DFT results

a-SiO₂ with an OH site density of 4.1 sites/nm², reaction O-[C8H11O2Si]* + Hf(NMe2)4 → O-Hf(NMe2)3* + [C8H11O2Si]NMe2 (Hf(NMe2)4 = tetrakis(dimethylamido)hafnium) at a full inhibitor layer of trimethoxy(phenyl)silane (bound by SiPh(OMe)3 + H* → SiC8H11O2* + CH4O; 2.1 per nm²), less one molecule per cell,, in-plane cell area 1.45 nm², pressure of the gas 10 Pa
functional: transition-state theory on r2SCAN+rVV10
remark: not checked against measurements; from a constrained structure, not a true saddle; one patch of a glass that a learned potential made; the reference layer relaxed to a lower form; the slab has a lower form; with estimated vibrations
log10 of the prefactor of the reaction from the adsorbed state in s⁻¹ at 250 °C: 10.8
base-10 logarithm of the unimolecular rate constant from the adsorbed state in s⁻¹ at 250 °C: 0.8